GaZnPt$_{2}$Ca in No. 129 / r²SCAN+D3(BJ) / electronic DOS in a window of about ±0.2 eV centered on the Fermi energy 0.347 states/eV per atom